Calculated properties

| Formula | Space group | Case | Theory | Remark | Result |
|---|---|---|---|---|---|
| ordered Sn$_{0.5}$Si$_{0.5}$ | Pmma | (100)-oriented surface, d$_{slab}$ = 8.6 Å, hydrogen termination | PBEsol | - | D(E) averaged from about 0.2 eV below to about 0.2 eV above E$_F$ 0.045 states/eV per atom |
| TaB | Fm-3m | (110) surface, 11.4 Å film | PBE | - | D(E) averaged from about 0.2 eV below to about 0.2 eV above E$_F$ 0.540 states/eV per atom |
| InNbSi$_2$ | R3m | (11-20)-oriented surface, t$_{film}$ = 5.2 Å | PBEsol | - | D(E) averaged from about 0.2 eV below to about 0.2 eV above E$_F$ 0.500 states/eV per atom |
| CoAl | R-3m | (10-10)-oriented surface, t$_{film}$ = 5.4 Å | PBE | - | D(E) averaged from about 0.2 eV below to about 0.2 eV above E$_F$ 0.874 states/eV per atom; spin polarisation near the Fermi level -29.49 %; maximum spin magnetic moment on a single atom 1.357 μB |
| Cu$_2$As | P4/nmm | (100)-oriented surface, t$_{film}$ = 9.4 Å | PBEsol | - | D(E) averaged from about 0.2 eV below to about 0.2 eV above E$_F$ 0.306 states/eV per atom |
| Ti$_3$CN$_2$ | P-3m1 | - | PBEsol | - | D(E) averaged from about 0.2 eV below to about 0.2 eV above E$_F$ 0.377 states/eV per atom; G$_{Hill}$ 204.4 GPa; Hill-averaged Young's modulus 495.7 GPa; elastic constant C$_{11}$ 553.4 GPa; elastic constant C$_{12}$ 145.8 GPa; elastic constant C$_{13}$ 164.7 GPa |
| V$_3$RuCo$_2$Si$_3$ | Imm2 | (100)-oriented surface, t$_{film}$ = 5.8 Å | PBEsol | - | D(E) averaged from about 0.2 eV below to about 0.2 eV above E$_F$ 1.001 states/eV per atom |
| Na$_2$CdSi | F-43m | (110)-oriented surface, t$_{film}$ = 7.4 Å | PBE | doubtful | D(E) averaged from about 0.2 eV below to about 0.2 eV above E$_F$ 0.270 states/eV per atom |
| Ti$_3$NbN$_4$ | P4/mmm | (110)-oriented surface, t$_{film}$ = 4.3 Å | PBE | - | D(E) averaged from about 0.2 eV below to about 0.2 eV above E$_F$ 0.627 states/eV per atom |
| Ir$_2$Cu | I4/mcm | (101)-oriented surface, t$_{film}$ = 3.5 Å | PBE | - | D(E) averaged from about 0.2 eV below to about 0.2 eV above E$_F$ 1.037 states/eV per atom |
| HfSe | P-6m2 | (11-20) surface, 3.5 Å film | LDA | - | D(E) averaged from about 0.2 eV below to about 0.2 eV above E$_F$ 1.341 states/eV per atom |
| Hf$_2$Pd | - | (100)-oriented slab, ~8 Å thick, outermost Pd replaced by Hg | r2SCAN+D3(BJ) | - | D(E) averaged from about 0.2 eV below to about 0.2 eV above E$_F$ 0.974 states/eV per atom |
| ordered Hf$_{0.2}$Ti$_{0.8}$N | I4/m | (001)-oriented surface, t$_{film}$ = 4.3 Å | PBEsol | - | D(E) averaged from about 0.2 eV below to about 0.2 eV above E$_F$ 0.411 states/eV per atom |
| NiSi | - | (001)-oriented slab, ~8 Å thick, outermost Si replaced by Al | LDA | doubtful | D(E) averaged from about 0.2 eV below to about 0.2 eV above E$_F$ 0.353 states/eV per atom |
| Ta$_2$PdS$_6$ | C2/m | - | rev-vdW-DF2 | - | D(E) averaged from about 0.2 eV below to about 0.2 eV above E$_F$ 0.146 states/eV per atom |
| CSi$_3$ | P3m1 | (11-20)-oriented surface, t$_{film}$ = 10.1 Å | PBEsol | - | D(E) averaged from about 0.2 eV below to about 0.2 eV above E$_F$ 0.180 states/eV per atom |